{"formula": "BaGa2ZrO6", "sg": "P4/mmm", "xc": "r2SCAN", "conduction-band effective mass [mₑ]": 0.68}